Simulation summary

Q: What does SOGGA give for a (0001)-oriented surface of Au2PdMg4 [R-3m] (21.9 Å thick layer)?
A: The N(E) within ~0.2 eV of E_F is 0.352 states/eV per atom.

Task: estimate the r2SCAN meta-GGA result for Nb4WMo3 [P4/mmm].
Answer: a 3.221 Å and length of lattice vector c 12.89 Å

Q: What does r2SCAN+SOC give for Pd3IrNb4Si4 [Pm]?
A: The N(E) within ~0.4 eV of E_F is 0.489 states/eV per atom.

Q: What does r2SCAN meta-GGA give for a (10-10)-oriented surface of AlAg2Ba [P63/mmc] (11.9 Å thick layer)?
A: The calculated bandgap is 0.00 eV.

Q: What does r2SCAN meta-GGA give for V_Sc⁰ (14-fold site) in Sc3Mg5 [I4/mmm] (supercell size: 32 atoms)?
A: The average displacement of first-nearest-neighbor atoms away from the defect site is -0.091 Å and the maximum displacement of a host atom from its unrelaxed position is 0.246 Å.

Q: What does HSE12s give for the (110) surface of Y5Cu4Ga [P4/mmm] (4.9 Å film)?
A: The work function φ is 3.23 eV.

Q: What does SevenNet-0 (machine-learned potential) give for Sc_Nb in Fe3CrNb2 [P63/mmc] (1 out of 12)?
A: The energy of substitution is -0.36 eV.

Q: What does r2SCAN meta-GGA give for Au_Sn in tin disulfide [Fd-3m] (12.5% Au doping)?
A: The a is 10.40 Å, the doped-site bond distance d_avg, averaged over the 6 nearest neighbours is 2.513 Å and the relative variation of the volume per atom is -0.951 %.